First-principles data

Task: estimate the r2SCAN result for H-decorated B_C near the interface of SiO<sub>2</sub> on 4H-SiC(11-20) (2.2 Å into the 4H-SiC from interface 1) (remark: one site in one model; includes a wider rearrangement of the stack; not checked against measurements).
Answer: binding energy (positive if bound) relative to interstitial H 6.8 Å into the 4H-SiC (Fermi level at the VBM of 4H-SiC) 1.10 eV